Computed values

Calculations on the reaction NH3(g) → NH2* + H* (dissociative adsorption) at the two atoms of one dimer (bare C and bare C) on otherwise H-covered diamond(001)-2×1 (1.01 nm² surface cell) with transition-state theory on ωB97M-V//r2SCAN+rVV10 with a CCSD(T) cluster correction (remark: r2SCAN+rVV10 missed its lab check on barriers) yield a log10 of the number of barrier crossings per second per free site from the gas at 1 Torr, 700 °C of -0.7, a log10 of the number of barrier crossings per second per free site from the gas at 1 Torr, 900 °C of -0.1 and a log10 of the number of barrier crossings per second per free site from the gas at 1 Torr, 1100 °C of 0.4. With r2SCAN, we obtain for an As vacancy near the interface of pseudomorphic In0.5Ga0.5P on GaAs(001) (7.7 Å into the GaAs from interface 1, at a site bonded to 4 Ga) (remark: one site in one model; the defect moves or rebonds away from this site; not converged with the cell's size; the same calculation in HSE06 missed its lab check) an effective U for charge state -1 of 0.33 eV and an effective U for charge state -2 of -0.24 eV. Calculations on TaC (#225) (pure shear stress on the (110) plane in the [11̄0] direction) with r2SCAN yield a τ_true(γ = 1.4%) of 4.65 GPa, a τ_true(γ = 3.5%) of 11.0 GPa and a τ_true(γ = 7%) of 20.4 GPa. With r2SCAN, we obtain for an O atom (neighbours Ga at 1.89 Å (which has 5 O), In at 2.18 Å (6 O), In at 2.24 Å (5 O), In at 2.26 Å (6 O); 3.58 Å from the defect) at an O vacancy holding one H (charge 0; as H on metal; the missing O was bonded to 2 In and 2 Ga; nearest metals In at 1.8 Å, Ga at 2.1 Å, In at 2.5 Å, Ga at 2.9 Å and In at 3.0 Å) in a-InGaO (In:Ga = 2:1) (remark: not checked against measurements; a learned potential made the glass; it may ionize in a larger cell; this form is never the stable one in HSE06) an isotropic component of the ¹⁷O hyperfine tensor of -47.1 MHz, a smallest-magnitude principal value of the ¹⁷O hyperfine tensor of -37.8 MHz, a ¹⁷O HFC tensor principal value of intermediate magnitude of -37.9 MHz and a largest-magnitude principal value of the ¹⁷O hyperfine tensor of -65.5 MHz. Calculations on surface reaction Zr(CH₃)F₃* → ZrF₃* + CH₃* over Al-terminated D0_23-ZrAl₃(110) with harmonic transition-state theory on rev-vdW-DF2 (remark: this method missed its lab check on barriers) yield a lg(k_fwd/s⁻¹) at 200 °C of 2.9, a lg(k_fwd/s⁻¹) at 300 °C of 4.8, a lg(k_fwd/s⁻¹) at 400 °C of 6.2 and a base-10 logarithm of the per-site reverse rate constant in s⁻¹ at 300 °C and unit coverages of 8.6. With HSE06 on r2SCAN geometries, we obtain for an O atom (bonded to 3 Ga; 2.84 Å from the defect) at an O vacancy with one H 3.2 Å away (charge -1; as H on metal; the missing O was bonded to 3 Ga; the metals nearest to the vacant site are Ga at 1.6 Å, In at 1.8 Å, Ga at 2.1 Å, Ga at 3.1 Å and Ga at 3.4 Å) in a-InGaO (In:Ga = 1:5) (remark: such values missed their lab check; a learned potential made the glass; metals trap two of the electrons, and in HSE06 such forms are almost never as stable as charge +1) a ¹⁷O quadrupolar coupling constant C_Q of 6.84 MHz. With rev-vdW-DF2, we obtain for SiH₃N(CH₃)₂* → SiH₂N(CH₃)₂* + H* on Br-precovered, Si-terminated TaSi₂(101̄2) (7.9 Br/nm²) (surface cell area 1.53 nm²) (remark: this method missed its lab check on clean surfaces' barriers; the layer has a lower arrangement that the search missed; the surface itself rearranges; the layer rearranges into a higher form than its reference, and a lower one may exist; may include a further rebuilding of the surface) an apparent activation energy relative to the gas-phase reactant of 0.87 eV. Calculations on an N atom (bonded to H, C and Si) of intact adsorbed SiH2(NHtBu)2 on bare Pnma-NiSi(010) (shortest cell edge along b) (at a coverage of 0.44/nm²) with r2SCAN+rVV10 (remark: the thin slab distorts; the surface is metastable, as it has a lower form) yield a N–H bond length of 1.01 Å, a N–C bond length of 1.49 Å, a N–Si bond length of 1.70 Å and a height along the surface normal, measured from the adsorbate-free slab's topmost heavy atom of 3.4 Å.